Computed values

GeSiO4 (P21), neutral germanium antisite on the silicon site (Ge_Si), 24 atoms per supercell, pure elements as reference / DFT (PBEsol) (remark: doubtful) / formation energy E_f 3.47 eV
LuCu5 (I-4m2), neutral lutetium vacancy (V_Lu), in-plane strain: -2% biaxial, plane: (001), cell size: 24 atoms, μ_Cu at the Cu-rich limit / PET-OMat-S (machine-learned potential) / formation energy E_f 1.97 eV
SnPtS2Se2 (P3m1), neutral selenium vacancy (V_Se) (next to 3 Sn), 24 atoms per supercell, pure elements as reference / DFT-LDA (remark: doubtful: it includes the strain energy of another functional's geometry) / formation energy E_f 1.31 eV
W4SSe7 (P3m1), neutral selenium vacancy (V_Se) (site 2 of 7), 36 atoms per supercell, pure elements as reference / PBE+D3(BJ) / formation energy E_f 3.09 eV
CaMn2O4 (C2/c), neutral manganese vacancy (V_Mn) (site 1 of 2), 28 atoms per supercell, pure elements as reference / DFT (PBE) / formation energy E_f 2.90 eV
Ge2Si (P-1), neutral Ge vacancy (site 2 of 4), 24-atom cell, Ge-rich / PBE+rVV10L (remark: doubtful: it includes the strain energy of another functional's geometry) / formation energy E_f 2.32 eV
Ni6In2BiSb (P2), neutral indium vacancy (V_In) (site 2 of 2), 30 atoms per supercell, pure elements as reference / DFT-LDA (remark: doubtful: it includes the strain energy of another functional's geometry) / formation energy E_f 2.90 eV
GaSe, neutral Se vacancy in a sheet, 36-atom cell, Se-rich / DFT (PBEsol) / formation energy E_f 2.79 eV
Sb2SeTe2 (R3m), neutral tellurium antisite on the antimony site (Te_Sb) (next to 6 Te), 35 atoms per supercell, pure elements as reference / MACE-MPA-0+D3(BJ) (machine-learned potential) / formation energy E_f 0.60 eV
NbC (F-43m), neutral carbon vacancy (V_C), 32-atom supercell, Nb-rich conditions / SevenNet-0 (machine-learned potential) / formation energy E_f 0.34 eV
TiNbO4 (Pmma), neutral titanium antisite on the niobium site (Ti_Nb), 24 atoms per supercell, pure elements as reference / PET-OMat-S (machine-learned potential) / formation energy E_f -2.28 eV
SnGe3 (R3m), neutral Ge vacancy (next to 3 Ge and 1 Sn), 28-atom cell, Ge-rich / DFT (PBE) (remark: doubtful: it includes the strain energy of another functional's geometry) / formation energy E_f 0.89 eV